Computed values

r²SCAN run on monoclinic K2NaBP2 (C2/m) finished: formation energy per atom = -0.54 eV/atom
r2SCAN+U run on orthorhombic SrCrO2 (Amm2) finished: formation energy per atom = -2.52 eV/atom
HSE06 run on cubic KF (Pm-3m) finished: formation energy per atom = -2.69 eV/atom; vs expt.: KF (Fm-3m): formation enthalpy = -576.27 kJ/mol (298 K)
HSE06 run on monoclinic Ba2AuI4Br (C2/m) finished: formation energy per atom = -1.61 eV/atom
r²SCAN run on URhC2 (Pmmn) finished: formation energy per atom = -0.17 eV/atom
PBE run on YB2C2 (I4/mcm) finished: formation energy per atom = -0.44 eV/atom
HSE06 run on Ba2TaMoO6 (P4/mmm) finished: formation energy per atom = -2.80 eV/atom
r2SCAN+rVV10 run on orthorhombic Na3Tl2Bi3 (Cmcm) finished: formation energy per atom = -0.22 eV/atom
r²SCAN run on β-LuBO3 finished: formation energy per atom = -3.32 eV/atom
HSE06 run on rhombohedral Lu2ZnZrO6 (R3) finished: formation energy per atom = -3.13 eV/atom
r²SCAN run on rhombohedral Cs2MgSn3O8 (R-3m) finished: formation energy per atom = -2.01 eV/atom
PBE run on B2 PtAl (Pm-3m), non-spin-polarized finished: formation energy per atom = -0.92 eV/atom; vs expt.: PtAl (P213): formation enthalpy = -47.95 kcal/mol (298 K)